First-principles data

1. reaction SiHI2(a) → SiI2(a) + H(a) on RhSi(011) in the MnP structure with Si termination (axes b < a < c): optB88-vdW//rev-vdW-DF2 (remark: the same calculation in rev-vdW-DF2 missed its lab check) activation barrier from the adsorbed reactant 0.36 eV
2. Al (Fm-3m), cleavage along a (111) plane doped with Ag at Al sites, Ag coverage 3.63 atoms nm⁻² or 1 per 4 primitive 1×1 cells, no net cell charge, cleavage through a 2.30 Å interlayer gap: PBEsol on rescaled r2SCAN geometries (remark: the same calculation in r2SCAN missed its lab check) change in the relaxed work of separation per Ag atom (its segregation energy from the crystal to the new surface, negative if it embrittles) -0.20 eV, relative change in the relaxed work of separation (from the pure crystal's) -5.8 %
3. reaction GeH(CF3)(g) → GeH(g) + CF3(g): B2GP-PLYP-D3(BJ)//ωB97X-D3(BJ) (remark: not checked against measurements) bond dissociation energy at 0 K 2.65 eV
4. aqueous Si–Cl bond breaking by H2O with NH3 as promoter in Si(SiH3)3–Cl (cluster model for Si following halogen-based etching), extra explicit waters: 3, etchant: 1 M, mechanism: associative: LC-ωPBE-D3(BJ)/SMD//B3LYP-D4 (remark: this method missed its lab check; no saddle was found, so a constrained structure stands in for it) Gibbs energy of the first transition state relative to the separated reactants (Si-O forms, 25 °C) 30.4 kJ/mol
5. gas-phase dissociative electron attachment e⁻ + MoEt → Mo + C2H5⁻: PBE0-D3(BJ)//ωB97X-D3(BJ) (remark: not checked against measurements) thermochemical threshold energy at 0 K 2.21 eV
6. the gas-phase dissociation WOCl4(C2H4)⁺ (rearranged) → WOCl3(C2H4) + Cl⁺: ωB97M-V//ωB97X-D3(BJ) (remark: not checked against measurements) dissociation energy at 0 K 6.08 eV
7. hydroxylated α-cristobalite SiO2(101) with 4.9 single silanols per nm², reaction O-AlMe2* + H → O-AlMe* + CH4 (ligand's removal by a hydrogen atom; following O-H* + AlMe3 → O-AlMe2* + CH4; the grafted Al is bonded to one O and one OH of the surface), 1.63 nm² surface cell: ωB97M-V//r2SCAN+rVV10 (remark: not checked against measurements) adsorption energy before reaction (negative if bound) 0.05 eV, reaction energy (from the separated reactants to the separated products) -0.74 eV, reaction energy (from the separated reactants to the adsorbed products, before desorption) -0.95 eV, desorption energy of the gaseous product 0.21 eV
8. otherwise H-terminated GaN(0001), reaction NH2* + H* → NH* + H2(g) (elimination from an adsorbed fragment; the group's H leaves with the other site's H) at two neighbouring top atoms (Ga-NH2 and Ga-H), 3/4 ML H, 1.05 nm² supercell: RPBE//r2SCAN+rVV10 (remark: not checked against measurements; the surface rearranged as it relaxed) activation barrier 1.83 eV, reverse barrier (from the adsorbed products) 0.73 eV